Within r²SCAN, the fcc Cu Σ27(115)[11̄0] symmetric tilt grain boundary with a solute Ni atom (substituting on the most open Cu site, one solute atom per 1.00 nm²) (remark: this method missed its lab check) is found to have an impurity segregation energy with respect to the substitutional position in bulk Cu (negative = attractive) of 0.11 eV.